Within LAK on r2SCAN geometries, an O atom (bonded to 2 In and 2 Zn; 2.89 Å from the defect) at an O vacancy (charge 0; the missing O was bonded to 2 In, 1 Ga and 1 Zn; nearest metals Zn at 1.8 Å, Ga at 1.9 Å, In at 2.6 Å, In at 2.6 Å and Ga at 3.3 Å) in InGaZnO₄ in a low-density amorphous state at 4.75 g/cm³ (remark: such values missed their lab check; a learned potential made the glass) is found to have a C_Q(¹⁷O) of -2.74 MHz.

Within HSE06, a Si dangling bond (three C back bonds) near the interface of SiO₂ with the polar faces of 4H-SiC (0.8 Å into the 4H-SiC from interface 1, the Si face, (0001), of 4H-SiC against SiO2, total charge -1, reaction: Si-H + H in a bond of the channel → bare Si + H2) (remark: one path at one site in one model; the bonds that change differ from those named; an end point may not be fully relaxed; more than one step, with one saddle converged; the path dips below its end; this method missed its lab check) is found to have a reverse energy barrier of 1.07 eV.

Within rev-vdW-DF2//r2SCAN+rVV10, the reaction I(g) → I(surface) on I-adsorbed NiSi(010) (10.6 atoms/nm² on the bare surface, Pnma setting with b shortest) (surface unit cell of 1.13 nm²) (remark: not checked against measurements; a rebuilt layer, which a real surface needn't reach; the starting surface has a lower form) is found to have an average reaction energy from zero to this coverage of -2.13 eV.

antipolar o-Hf₀.₇₅Zr₀.₂₅O₂ (Pbca) with uncompensated V_O on 1.56% of O sites (zero external stress, random alloy modelled by one Hf₂₄Zr₈O₆₃ SQS) was studied in r2SCAN (remark: not checked against measurements), where its smallest pseudocubic lattice constant equals 5.016 angstrom, its intermediate pseudocubic lattice constant equals 5.063 angstrom and its maximum pseudocubic lattice parameter equals 5.239 angstrom.

the reaction CH3C* → CH2C* + H* on N-terminated ε-TaN(10-11) was studied in harmonic transition-state theory on optB88-vdW//rev-vdW-DF2 (remark: the same calculation in rev-vdW-DF2 missed its lab check on barriers; the barrier may be too low, as DFT didn't follow the whole path; the saddle is mainly another motion than the bond's breaking), where its 200 °C forward rate constant, log10(k/s⁻¹) equals 5.4, its 300 °C forward rate constant, log10(k/s⁻¹) equals 6.6, its 400 °C forward rate constant, log10(k/s⁻¹) equals 7.5 and its log10 of the reverse rate constant in s⁻¹ at 300 °C, per site at unit coverages equals 3.0.

the gas-phase dissociative ionization e⁻ + Sn(NH2)4 → Sn(NH2)3⁺ + NH2 + 2 e⁻ was studied in ωB97M-V//ωB97X-D3(BJ) (remark: not checked against measurements; a structure keeps a stray imaginary mode), where its reaction threshold energy from thermochemistry at 0 K equals 9.70 eV.

the gas-phase reaction Al(N(CH3)2)2(iPr-amd) → Al(CH3CH(CH2)NC(CH3)NCH(CH3)CH3)(N(CH3)2) + HN(CH3)2 (iPr-amd: N,N'-diisopropylacetamidinate) was studied in transition-state theory on PBE0-D3(BJ) with Lindemann falloff (remark: the same calculation in ωB97M-V missed its lab check on main-group rates; the saddle lies below the separated products), where its log10 of the rate coefficient in s⁻¹ at 300 °C with N₂ as bath gas at 100 Pa equals -6.2.

the gas-phase formation of Ga(CH₃)₂I and CH₄ from Ga(CH₃)₃ and HI by protonolysis was studied in PBE0-D3(BJ)//ωB97X-D3(BJ), where its reaction enthalpy ΔHr (298 K) equals -162.7 kJ/mol.

gaseous SiMe2Br (name: bromodimethylsilicon) was studied in ωB97M-V//ωB97X-D3(BJ) (remark: not checked against measurements), where its vertical ionization energy equals 7.66 eV, its AIE equals 6.56 eV, its electron affinity (vertical) equals 0.92 eV, its adiabatic electron affinity equals 1.73 eV and its anion vertical detachment energy equals 2.37 eV.

ZnEt2 adsorbed on chlorinated rutile TiO2(110), with 2.6 terminal Cl and 2.6 bridging Cl per nm² (non-dissociative adsorption, θ = 0.87 nm⁻²) was studied in HSE06-D3//r2SCAN+rVV10 (remark: not checked against measurements; depends on the slab's thickness; at best metastable, as a reacted form is lower in r2SCAN+rVV10), where its adsorption energy E_ads (negative = exothermic) equals -1.17 eV.

Within PBEsol, wurtzite AlN with 4.17% Be and 4.17% Zr on the cation sublattice (zero external stress, random alloy modelled by one Al₄₄Be₂Zr₂N₄₈ SQS) (remark: not checked against measurements) is found to have an a lattice parameter of 3.126 angstrom and a lattice parameter c of 4.976 angstrom.

An O atom (bonded to 1 In, 1 Ga and 1 Zn; to 1 In, 2 Ga and 1 Zn without the defect; 1.95 Å from the defect) at an O vacancy (charge +2; the missing O was bonded to 2 Ga and 1 Zn; nearest metals Zn at 1.6 Å, Ga at 2.4 Å, Ga at 2.7 Å, Zn at 3.5 Å and Ga at 3.5 Å) in amorphous In-Ga-Zn oxide (In:Ga:Zn = 2:3:1) was studied in HSE06 on r2SCAN geometries (remark: such values missed their lab check; a learned potential made the glass), where its C_Q(¹⁷O) equals 4.55 MHz.

Within RPBE//rev-vdW-DF2, the decomposition of surface-bound SiH₄ to surface-bound SiH₃ and hydrogen adatom on Cu(111) (remark: the reactant is unbound in this method, so this means little) is found to have an activation barrier relative to the adsorbed reactant of 0.04 eV.

the reaction TiCpCl3(g) + 7/2 SiH3N(CH3)2(g) → TiSi2(s) + 7/2 CH3NCH2(g) + 3/2 SiCl2(g) + 5/2 C2H4(g) + 9/2 H2(g) was studied in r2SCAN+rVV10//rev-vdW-DF2 (remark: this method missed its lab check, putting depositions too far uphill), where its reaction energy without zero-point or thermal corrections equals 8.79 eV, its free energy change of the reaction at 200 °C, 1 bar of each gas equals 3.32 eV, its free energy change of the reaction at 300 °C, 1 bar of each gas equals 2.31 eV and its free energy change of the reaction at 400 °C, 1 bar of each gas equals 1.29 eV.

AlCl₃ adsorbed on H-terminated Ge(111), with one H on each top Ge atom (non-dissociative adsorption, θ = 0.80 nm⁻²) was studied in r2SCAN+rVV10 (remark: not checked against measurements; counts from the monomer, though the vapour can be largely dimers), where its adsorption energy E_ads (negative = exothermic) equals -0.72 eV.

Within r2SCAN, an In atom (bonded to 6 O; 3.62 Å from the defect) at interstitial H (charge -1; as H on metal; nearest metals In at 1.8 Å, In at 2.0 Å, In at 2.9 Å, Zn at 3.0 Å and Zn at 3.0 Å) in amorphous In-Ga-Zn oxide (In:Ga:Zn = 1:1:2) (remark: not checked against measurements; a learned potential made the glass; usually not the lowest form at this charge; includes a lasting rearrangement of the glass; without the cell's charged background, about 0.2 eV higher per unit of positive charge; with the core hole its sign may differ) is found to have an initial-state In 1s core-level binding energy shift relative to the In average in the defect-free film of 0.01 eV and an initial-state indium 1s core-electron binding energy minus that of the same atom without the defect of 0.12 eV.

Within r2SCAN+rVV10, 2,2,6,6-tetramethyl-3,5-heptanedione (enol) adsorbed on Mo(110), with half a layer of O in threefold hollows (2×1) (non-dissociative adsorption, θ = 0.55 nm⁻²) (remark: at best metastable, as a reacted form is lower in r2SCAN+rVV10) is found to have a shortest adsorbate–surface O–Mo distance of 2.24 angstrom, a largest Δd(O-H) on adsorption of -0.047 angstrom, a largest Δd(C-O) on adsorption of 0.017 angstrom and a largest change in C–C bond distance upon adsorption of -0.012 angstrom.

Within LAK on r2SCAN geometries, an In atom (bonded to 6 O at 2.08 to 2.35 Å) in amorphous In-Ga-Zn-O (In:Ga:Zn = 3:1:1) (quenched sample no. 4, free of defects) (remark: such values missed their lab check, which had only other elements; a learned potential made the glass; the sign means little, as η is near 1) is found to have a QCC C_Q for In-115 of 185 MHz.

Within r2SCAN+rVV10, the reaction Si-O + H2O → Si-OH + H-O of one molecule with one Si-O bond in a-SiO₂ (normal density, bond-switching model) (local environment of one typical 1.6 Å bond before the molecule approaches: 4 O around the attacked Si, 2 Si around the departing O, with a 156° bond angle at the latter) (remark: the glass is a bond-switching model) is found to have a Bader charge on Si at the site of attack of 3.27 e and an AIM charge on the departing oxygen atom of -1.63 e.

Within ωB97M-V/SMD//B3LYP-D4, hydrolytic Si–O bond scission by H₃O⁺ in aqueous acid for silicon oxynitride modeled as the Si(NH₂)(OH)₂-OSiH₃ cluster (3 extra explicit H2O, [etchant] = 1 M, associative pathway) (remark: this method missed its lab check; in ωB97M-V/SMD it lies below a neighboring minimum, so is no barrier from that side) is found to have a G_rel of the 2nd TS (H transfer, 25 °C, reference: reactants at infinite separation) of 1.9 kJ/mol.

SiI2N(C(CH3)(NCH3))(CH3) adsorbed on Sc/Si-terminated ScSi(010) (axes c < a < b) was studied in optB88-vdW//rev-vdW-DF2 (remark: the same calculation in rev-vdW-DF2 missed its lab check; the program warned about an electronic state; some starts fell apart, so it may be short-lived), where its E_f vs. CH₄(g), NH₃(g), SiH₄(g), HI(g) and H₂(g) equals -0.26 eV.

Within r2SCAN+rVV10, Ag/H/Si(100)-(2×1) (single Ag adatom, one H per dimer atom) is found to have a shortest distance to an Si atom at the transition state of the lowest-barrier hop of 2.63 angstrom, a transition-state height above the clean surface's topmost atom, for the lowest-barrier hop of -0.88 angstrom, a net Bader charge at the saddle point of the lowest-energy hopping path of 0.02 e and a magnitude of the adatom's Hirshfeld magnetic moment (spin only) at the easiest hop's transition state of 0.38 μB.

Within HSE06 ΔSCF on r2SCAN+rVV10 geometries, a C atom (in C2H7Si; bonded to 3 H and Si; one of 2 alike) of reacted SiHMe3 (split into C2H7Si (on Al and O) and CH3 (on Al)) on bare (0001) surface of α-Al₂O₃ (areal coverage of 0.73 per square nanometer) (remark: not checked against measurements; other products may be lower) is found to have a core-level C 1s binding-energy shift (relative to C bonded to 3 H and Si in gaseous SiHMe3) of -0.58 eV.

Within HSE06+rVV10 on r2SCAN+rVV10 geometries, one Au atom on free-standing graphene with a 555-777 divacancy (remark: not checked against measurements) is found to have a ΔE‡ for passage through the sheet, relative to the landing site of 5.10 eV.

Within PBE0-D3(BJ)//ωB97X-D3(BJ), the gas-phase dissociation SiMe2(SMe) → SiMe(SMe) + CH3 (remark: not checked against measurements) is found to have a bond dissociation energy at 0 K of 2.27 eV.

A copper-on-gallium substitution neighboring an oxygen-on-arsenic substitution in ZB AsGa (lowest-energy configuration for each charge state) was studied in HSE06, where its ε(0/-1) − E_VBM at ΔV/V = -1.5% (hydrostatic) equals 0.201 eV, its ε(0/-1) − E_VBM at ΔV/V = +1.5% (hydrostatic) equals 0.208 eV, its ε(0/-1) − E_VBM at -2% (001) biaxial strain, lowest-energy orientation equals 0.193 eV, its ε(0/-1) − E_VBM at +2% (001) biaxial strain, lowest-energy orientation equals 0.137 eV, its (0/-1) charge transition level above the VBM at -1% strain under uniaxial stress along [110], most favorable defect orientation equals 0.195 eV and its (0/-1) charge transition level above the VBM at +1% strain under uniaxial stress along [110], most favorable defect orientation equals 0.189 eV.

Within r2SCAN+rVV10, a Ge dangling bond back-bonded to three Si atoms near the SiO₂/relaxed Si₀.₇₅Ge₀.₂₅(001) interface (0.5 Å into the Si0.75Ge0.25 from interface 2, total charge 0, reaction: Ge• + H2 → Ge-H + H) (remark: one path at one site in one model; a doubtful saddle; no saddle lies above both ends; the same calculation in HSE06 missed its lab check) is found to have a forward reaction barrier of 1.41 eV.

A phosphorus-on-silicon substitution neighboring an oxygen interstitial in β-N₄Si₃ in P6₃/m, No. 176 (charge 0, spin 1/2, about Cs symmetry, nucleus: Si with 4 N at 1.73 to 1.74 Å, 3.35 Å from the atom with the most spin, mean of 2 alike) was studied in DD-PBE0 on HSE06 geometries, where its ∫(ρ↑ − ρ↓) dV over the atom's Voronoi cell equals 0.000 electrons.

Within ωB97M-V//ωB97X-D3(BJ), the gas-phase dissociative ionization e⁻ + IrH(PF3)2 → Ir(PF3)2⁺ + H + 2 e⁻ (remark: not checked against measurements) is found to have a reaction threshold energy from thermochemistry at 0 K of 10.76 eV.

Within RPBE, C in Fd-3m, No. 227 (sheared along [-1-12] on (111), cell otherwise free to relax) (remark: not checked against measurements; the crystal gives way abruptly) is found to have a critical engineering shear strain at the stress peak of 27.6 %.

N-vacancy defect near the interface between Si₃N₄ and Si(001) (site with 3 bonded Si neighbours, 0.1 Å into Si from interface 1) was studied in HSE06 (remark: one site in one model; this method missed its lab check), where its 29Si isotropic hyperfine interaction at the main spin-bearing atom, charge state 0 equals -227.0 MHz.

the reaction Al(CH3)2Cl* + IrCl(CO)3* → Al(CH3)2Cl2* + Ir(CO)3* on Al/Ir-terminated IrAl(110) was studied in harmonic transition-state theory on rev-vdW-DF2 (remark: this method missed its lab check on barriers; only an estimate, as no saddle converged; further bonds break past the saddle), where its log₁₀(k1/s⁻¹), forward step, per site with θ = 1 for each adsorbed reactant, T = 200 °C equals -2.3, its log₁₀(k1/s⁻¹), forward step, per site with θ = 1 for each adsorbed reactant, T = 300 °C equals 0.3, its log₁₀(k1/s⁻¹), forward step, per site with θ = 1 for each adsorbed reactant, T = 400 °C equals 2.1 and its log10 of the reverse rate constant in s⁻¹ at 300 °C, per site at unit coverages equals 0.1.